Computed values

- amorphous InGaZnO4, O atom (bonded to 2 In and 1 Zn at 1.94 to 2.13 Å), quenched sample no. 2, free of defects: r2SCAN with semicore states (remark: such values missed their lab check; a learned potential made the glass) C_Q (e²qQ/h) of ¹⁷O 5.37 MHz